Computed values

Within DFT (r²SCAN), O'3-NaNiO2 (start: r²SCAN) is found to have a band gap of the r2SCAN starting point for G0W0 of 0.49 eV.
LaCu2O4 in #15 (start: r²SCAN) was studied in DFT (r²SCAN), where its band gap of the r2SCAN starting point for G0W0 equals 0.36 eV.
Within DFT (r²SCAN), ReO3-type FeF3 in #221 is found to have a band gap of the r2SCAN starting point for G0W0 of 3.12 eV.
CaMn(CO3)2 in R-3 (start: r²SCAN) was studied in DFT (r²SCAN), where its band gap of the r2SCAN starting point for G0W0 equals 3.63 eV.
Cs2KFeF6 in #225 was studied in DFT (r²SCAN), where its band gap of the r2SCAN starting point for G0W0 equals 2.85 eV.